Computed values

- rutile SnO<sub>2</sub>, F<sub>O</sub>-Zn<sub>Sn</sub>, lowest-energy structure taken separately for each charge: DFT-r2SCAN (remark: not checked against measurements) minimum eigenvalue of the elastic dipole tensor P(q = -1), electron chemical potential at the VBM (positive for a defect that expands the host) -0.7 eV, intermediate principal value of the force dipole tensor (elastic dipole, positive for dilation of the crystal) in the -1 charge state, E<sub>F</sub> at the valence band top 0.5 eV, highest elastic dipole principal value for the defect with charge -1, Fermi level at the top of the valence band (expansion positive) 4.7 eV
- gas-phase ion-pair formation e⁻ + SbH(iPr)2 → SbH(iPr)⁻ + iPr⁺ + e⁻: r2SCAN-D4//ωB97X-D3(BJ) (remark: not checked against measurements) 0 K thermochemical threshold energy 8.21 eV
- exchange reaction InF3(g) + SnCl4(g) → InClF2(g) + SnCl3F(g): ωB97M-V on a saddle from the learned potential OrbMol-v2 (remark: not checked against measurements; DFT didn't confirm this saddle) electronic energy of the transition state for step 2 of 2 on the singlet pathway relative to the separated reactants -93.9 kJ/mol
- diffusion of C along the Cu(111)–Ti(0001) coincidence boundary, heterointerface cell of 4:3 surface cells at 30°, Ti lattice strained to fit by -0.6% and -0.6%: RPBE (remark: the same calculation in r2SCAN missed its lab check; an idealized interface; the defect probably lies lower away from the interface) segregation energy relative to the most stable site in bulk Cu (negative = favourable) -2.15 eV
- CH<sub>3</sub>CH<sub>2</sub>OH(ad) → CH<sub>3</sub>CH<sub>2</sub>O(ad) + H(ad) on EtCp/Mo(110) (EtCp precoverage 2.3 × 10¹⁴ cm⁻²), cell cross-section 1.75 nm^2: harmonic transition-state theory on r2SCAN+rVV10//rev-vdW-DF2 (remark: the same calculation in rev-vdW-DF2 missed its lab check on clean surfaces' barriers; any barrier to entering the layer is left out) log10 of the unblocked reaction probability per gas-surface encounter at 300 °C (no blocking by the layer) -0.3
- amorphous In2O3, O atom (neighbours In at 2.06 Å (which has 4 O), In at 2.10 Å (5 O), In at 2.21 Å (6 O); 2.65 Å from the defect) at an O vacancy (charge +2; the missing O was bonded to 3 In; nearest metals In at 2.1 Å, In at 2.2 Å, In at 2.5 Å, In at 3.4 Å and In at 3.8 Å), 1 eV broadening, energy scale calibrated to ZnO's measured peak: LAK with a full core hole on r2SCAN geometries (remark: such values missed their lab check; a learned potential made the glass) photon energy at which the O K-edge absorption cross section first reaches 0.25 Mb 530.58 eV, E<sub>centroid</sub> (O K-edge XAS, 528–548 eV) 537.87 eV, energy of the 1st of 2 peaks in the oxygen K-edge X-ray absorption spectrum 533.0 eV, absorption peak position E<sub>peak</sub> at the O K edge (peak 2 of 2) 539.3 eV
- Ce1 O2 (space group Fm-3m), fluorite, sheared on the (001) plane in the [100] direction, all other stresses relaxed to zero: DFT-r2SCAN (remark: past the first instability in r2SCAN) energy increase ΔE relative to the unsheared crystal at 28% shear strain 174.1 meV/atom, energy increase ΔE relative to the unsheared crystal at 31.5% shear strain 217.1 meV/atom, energy increase ΔE relative to the unsheared crystal at 35% shear strain 263.1 meV/atom, energy increase ΔE relative to the unsheared crystal at 38.5% shear strain 311.2 meV/atom, energy increase ΔE relative to the unsheared crystal at 42% shear strain 360.7 meV/atom, energy increase ΔE relative to the unsheared crystal at 45.5% shear strain 410.5 meV/atom
- bare W(100), one impact of a neutral 25 eV He atom, incident along the normal, on a line that passes 1.45 Å from W at the top and 1.35 Å from W 1.5 Å below the top, slab at 0 K, at the moment of the greatest force on the projectile: RPBE on r2SCAN geometries (remark: not checked against measurements; one trajectory, not a mean) E<sub>pot</sub> relative to the resting slab plus the isolated projectile 19.80 eV
- Si(100)-(2×1), with one NH2 and one H on each dimer, and every NH2 on the same side of the row, etch step (*Si)2(*SiH)Si(NH2) + HCl(g) → (*Si)2(*SiH)SiCl + NH3(g) (HCl replacing NH2), 1.18 nm² cell: rev-vdW-DF2//r2SCAN+rVV10 (remark: r2SCAN+rVV10 missed its lab check on barriers; a higher saddle may lie on the way; the saddle covers only a later part of the step) E<sub>TS</sub> (relative to separated reactants) -0.50 eV
- clean wz-ZnO(10-10) surface, ordered monolayer of the alcohol C8H18O (R-OH → RO* + H*, R = octyl, H* on a surface anion), packing density 4.47 molecules/nm², 3 per supercell: optB88-vdW on rev-vdW-DF2 geometries (remark: not checked against measurements; protons moved, so the layer isn't quite the equation's product) reaction energy per molecule relative to the uncoated surface and gas-phase molecules (negative = favorable) -2.29 eV
- Al1 Sb1, Fe<sub>i</sub> defect, charge state 0, 2 unpaired spins: r2SCAN + T-matrix (remark: not checked against measurements; leaves out scattering by the defect's spin or reorientation) f<sub>res</sub>,min from the phonon scattering phase shifts, sharp or broad resonance 2.9 THz
- N1 Nb1 (space group Fm-3m), under (111)[1-10] shear, all other stress components relaxed: DFT-PBEsol (remark: in r2SCAN the structure is unstable, or nearly so, even before it's strained) Cauchy shear stress at 1.4% shear strain 2.02 GPa, Cauchy shear stress at 3.5% shear strain 5.41 GPa, Cauchy shear stress at 7% shear strain 10.8 GPa, Cauchy shear stress at 8.8% shear strain 13.0 GPa, Cauchy shear stress at 10.5% shear strain 14.3 GPa, Cauchy shear stress at 11.4% shear strain 14.2 GPa
- gas-phase dissociative ionization e⁻ + V(NtBu)Br3 → V(NtBu)Br2⁺ + Br + 2 e⁻: r2SCAN-D4//ωB97X-D3(BJ) (remark: not checked against measurements) 0 K thermochemical threshold energy 11.30 eV
- decomposition of *AlH(CH<sub>3</sub>)<sub>2</sub> to *AlH(CH<sub>3</sub>) and *CH<sub>3</sub> over Al-terminated θ-CuAl<sub>2</sub>(001) already covered by 9.6 Cl adatoms per nm², cell cross-section 1.46 nm^2: optB88-vdW//rev-vdW-DF2 (remark: the same calculation in rev-vdW-DF2 missed its lab check on clean surfaces' barriers; the surface itself rearranges; the layer rearranges into a higher form than its reference, and a lower one may exist; the layer has a lower arrangement that the search missed; the barrier may be too high, as the path starts above the reactants' lowest state; may include a further rebuilding of the surface) activation energy from the adsorbed reactant 1.36 eV
- Ta(CH3)3Cl2 adsorbed on Si-terminated TaSi2(10-12) precovered with 13.8 H per nm², 1.53 nm² cell: rev-vdW-DF2 (remark: this method missed its lab check on clean surfaces; it binds differently on the clean surface) coverage-induced change in adsorption energy from the clean surface (positive if weaker) 0.66 eV
- monoclinic ZrO<sub>2</sub> (space group P2<sub>1</sub>/c), Mn<sub>Zr</sub> defect, charge +2, spin 1/2, about C1 symmetry, nucleus: Zr with 7 O at 2.03 to 2.33 Å, 3.94 Å from the atom with the most spin: PBEsol on HSE06 geometries (remark: the ground state is unsure; may be spin-contaminated) N↑ − N↓ in the atom's Voronoi cell 0.018 electrons
- Al(CH<sub>3</sub>)<sub>3</sub>(a) → Al(CH<sub>3</sub>)<sub>2</sub>(a) + CH<sub>3</sub>(a) on Al-terminated Al<sub>3</sub>Ta(110) with 3.6 adsorbed N(CH<sub>3</sub>)<sub>2</sub> per nm², cell cross-section 1.4 nm^2: optB88-vdW//rev-vdW-DF2 (remark: the same calculation in rev-vdW-DF2 missed its lab check on clean surfaces' barriers; the saddle has no imaginary mode on a rigid slab; the layer rearranges into a higher form than its reference, and a lower one may exist; the barrier may be too low, as DFT didn't follow the whole path; the saddle is mainly another motion than the bond's breaking; it binds differently on the clean surface; the clean surface's value is doubtful) ΔE<sub>a</sub>,app (covered − clean), with gas-phase reference states 1.02 eV
- Si DB backed by three C atoms near the 4H-SiC(1-100)/SiO<sub>2</sub> interface, 0.2 Å into the 4H-SiC from interface 1, total charge 0, reaction: Si• + HF → Si-F + H: r2SCAN+rVV10 (remark: one path at one site in one model; the released atom ends up bonded, not free; not checked against measurements) formation energy of the initial state from the neutral dangling bond and gas-phase HF -0.56 eV
- zinc blende ZnS, Ba<sub>Zn</sub> defect, each chemical potential set to the energy per atom of the pure element: DFT-HSE06 (remark: not checked against measurements) energy of defect formation with the Fermi level at the gap centre -0.17 eV, q minimizing the formation energy E<sub>f</sub>(q) at E<sub>F</sub> = E<sub>g</sub>/2 above the VBM 0.00 e, charge-state +2 formation energy (E<sub>F</sub> at the VB maximum) -0.59 eV, charge-state +1 formation energy (E<sub>F</sub> at the VB maximum) -0.39 eV, charge-state 0 formation energy (E<sub>F</sub> at the VB maximum) -0.17 eV
- amorphous Ga-Zn-O with Ga:Zn = 5:1, O atom (bonded to 3 Ga; 2.99 Å from the defect) at an O vacancy holding two H (charge +2; as one H on metal and a hydroxyl; the missing O was bonded to 3 Ga; nearest metals Ga at 1.8 Å, Ga at 1.8 Å, Ga at 2.5 Å, Ga at 3.3 Å and Ga at 3.4 Å): DFT-r2SCAN (remark: such values missed their lab check; a learned potential made the glass) electric quadrupole coupling constant C_Q of the O-17 nucleus 6.18 MHz, electric field gradient asymmetry parameter 0.47
- Ga1 In1 O4 Zn1, recoil event initiated on the oxygen sublattice, layered Ga/Zn-ordered phase, axes b < a < c, first shell 1 Ga and 3 In, N = 182, 0 K, initial velocity along [-0.93 1 -0.13], 51° from the nearest neighbour bond, O atom 3.3 Å along the track at 0.7 Å impact parameter, one trajectory, recoil energy 20.6 eV: r2SCAN molecular dynamics final displacement of the primary knock-on atom 5.2 Å
- GaAlAs2 (P-4m2) with Cd on 6.25% of the Ga sites (6.8×10²⁰ cm⁻³), ordered alloy, periodic array of neutral dopants, at the undoped r2SCAN lattice, no spin-orbit coupling: HSE06 on r2SCAN geometries (remark: this method missed its lab check) calculated ΔE<sub>g</sub> on doping (host-like band edges) -0.059 eV
- monoclinic HfO<sub>2</sub>, Ti<sub>Hf</sub>-F<sub>i</sub>, charge -2, spin 1/2, about C1 symmetry, nucleus: Ti with 7 O at 1.97 to 2.39 Å, part of the defect and with the most spin: DD-PBE0 on HSE06 geometries (remark: transition-metal guests' couplings missed their lab check; much of the isotropic part may be the PAW potential's error; the orbital term is left out, and may be large) ⁴⁷Ti Fermi contact term a<sub>iso</sub> 40.4 MHz
- amorphous Ga-Zn-O with Ga:Zn = 1:5, Zn atom (bonded to 4 O; 3.42 Å from the defect) at an O vacancy (charge +2; the missing O was bonded to 4 Zn; nearest metals Zn at 2.1 Å, Zn at 2.6 Å, Zn at 2.7 Å, Zn at 2.8 Å and Zn at 3.4 Å): DFT-r2SCAN (remark: such values missed their lab check; a learned potential made the glass; the sign means little, as η is near 1) ⁶⁷Zn NMR quadrupolar coupling parameter C_Q 19.3 MHz, electric field gradient asymmetry parameter 0.90